4H-carborundum, substitutional vanadium on the Si site paired with substitutional Sc on the Si site, both on k sites of Si, spin moment 1 μB in charge state +1 and 0 μB in charge state 0, metastable in charge state 0; DD-r2SCAN (remark: such values missed their lab check); relaxation energy in charge state +1, from the equilibrium geometry of charge state 0: 0.38 eV; mean number of phonons emitted (Huang–Rhys factor) on relaxing in charge state +1 from the charge 0 geometry: 6.5; accepting-mode phonon energy ħΩ for charge state +1, along the +1/0 configuration coordinate: 50 meV; relaxation energy in charge state 0, from the equilibrium geometry of charge state +1: 0.47 eV; mean number of phonons emitted (Huang–Rhys factor) on relaxing in charge state 0 from the charge +1 geometry: 8.0; accepting-mode phonon energy ħΩ for charge state 0, along the +1/0 configuration coordinate: 53 meV